First-principles data

formula, space group, system, theory, result
orthorhombic ZnGeN2, Pna21, "(100) surface, 13.6 Å film", PET-MAD-S 1.6+D3(BJ) (machine-learned potential), surface energy 2.1 J/m2
Hg3S2Se, "Cm, #8", -, GGA-PBE, energy of formation -0.3 eV/atom